Calculations on CoMn2O4 (I41/amd) (temperature: 300, mass of: O, mass: 55.0) with Boltzmann equation in r²SCAN+U, with O's mass set to 55 (remark: without scattering by spins) yield a r2SCAN+U Boltzmann-transport lattice thermal conductivity κ_lat at room temperature, averaged over x, y and z, with the mass of one element artificially changed of 14.15 W/m-K, a maximum directional κ_lat at room temperature from the phonon BTE with r²SCAN+U force constants and an artificial mass for one element of 16.35 W/m-K, a smallest principal value of the lattice thermal conductivity tensor at room temperature from the Boltzmann transport equation with r²SCAN+U and a modified mass for one element of 9.73 W/m-K, a max/min anisotropy of κ_lat at room temperature from the r2SCAN+U phonon BTE with mass substitution on one element of 1.68, a directionally averaged lattice thermal conductivity of the isotopically pure crystal at room temperature from the Boltzmann transport equation using r²SCAN+U, with an altered atomic mass for one element of 14.16 W/m-K and a κ_lat(300 K) along the a axis from the BTE with r2SCAN+U force constants and mass substitution on one element of 16.35 W/m-K.